Computed values

| Formula | Symmetry | Case | Theory | Remark | Result |
|---|---|---|---|---|---|
| Mo2Re2S5Se3 | Pm | - | WC | - | theoretical band gap 0.0 eV |
| Fe$_{2}$PtPd | P4/mmm | FM ordering | RPBE | - | magnetic moment 1.7 μB per atom |
| Janus SnSSe | P3m1 | at 1 GPa | HSE | - | theoretical minimum vertical band gap 1.802 eV |
| Cs2Cu2Cl3I3 | Cm | - | GGA-PBE | doubtful | magnetic moment 0.1 μB per atom |
| Fe$_{2}$Pt$_{3}$Ni$_{3}$ | Pmm2 | (001) plane strained biaxially by +0.8% | GGA-PBEsol | - | maximum distance from Pt to its first-shell neighbors 2.747 angstrom; ε$_{⊥}$ (normal to the (001) plane) -0.675 % |
| Ba$_{2}$SrTi$_{3}$O$_{9}$ | Amm2 | - | GGA-PBEsol | doubtful | reciprocal of the direction-averaged inverse hole effective mass 1.177 m0 |
| Hg$_{3}$S$_{2}$Te | P3m1 | constrained to the Cd$_{3}$S$_{2}$Te lattice | PET-OMat-S (machine-learned potential) | - | G$_{H}$ 11.55 GPa; E$_{Hill}$ 32.04 GPa; elastic stiffness coefficient c$_{11}$ 66.96 GPa; elastic stiffness coefficient c$_{12}$ 35.83 GPa; elastic stiffness coefficient c$_{13}$ 35.05 GPa; elastic stiffness coefficient c$_{33}$ 79.60 GPa |
| C15 ScAl$_{2}$ | - | at 2.5 gigapascals | PET-OMAD-S (machine-learned potential) | - | V/N 17 Å³/atom |
| NiAuAl | I-4m2 | - | r²SCAN | - | D(E) averaged from about 0.2 eV below to about 0.2 eV above E$_{F}$ 0.546 states/eV per atom; average v$_{F}$ 6.628 10⁵ m/s |
| CdMnSe2 | R-3m | +1.5% uniaxial strain along [0001] | GGA-PBEsol | - | V/N 21 Å³/atom |
| Sc$_{2}$Pd$_{2}$Pb | P4/mbm | - | GGA-PBEsol | - | lowest zone-centre optic mode frequency (negative when imaginary) 41.97 cm^-1 |
| MgZn$_{2}$Se$_{3}$ | P3m1 | - | PBE0 | - | theoretical minimum vertical band gap 3.173 eV |
| SrFe$_{2}$TiO$_{6}$ | R3 | - | HSE | - | magnetic moment 0.0 μB per atom |
| ScInN$_{2}$ | P3m1 | - | GGA-PBE | - | reciprocal of the direction-averaged inverse hole effective mass 0.422 m0; energy relative to the P$\bar{3}$m1 ordering 8.605 meV atom⁻¹ |
| GaB3P4 | P-43m | - | SCAN | - | V/N 14 Å³/atom |
| Al3Te4 | Fd-3m | - | MACE-MPA-0 (machine-learned potential) | without LO-TO splitting | ω$_{max}$(Γ) 304 cm^-1 |